Calculations on Ti4Li2O9 (P-3c1) with HSE yield a mean atomic volume of 10 A^3/atom.